crystal	space group	functional	result
PdRhTe4	P21/c	r2SCAN+rVV10	heat of formation -0.39 eV/atom
In2SiF6	Fm-3m	r2SCAN+rVV10	magnetic moment per atom 0.00 μB/atom